At the HISS level, VInO₂ in #166 shows a magnetic moment per atom of 0.50 Bohr magnetons per atom. According to r2SCAN+SOC, Sc₃Co₂Ga in #123 (ε_[001] = -3.6%, uniaxial) has a magnetic moment per atom of 0.18 Bohr magnetons per atom.